| Compound | Symmetry | Theory | Remark | Highest Γ-point phonon frequency [cm⁻¹] |
|---|---|---|---|---|
| La2ScAu | P4mm | DFT-PBEsol | without LO-TO splitting | 163 |
| ordered LaIn0.5Ga0.5O3 | R-3 | DFT-HSE06 | without LO-TO splitting | 686 |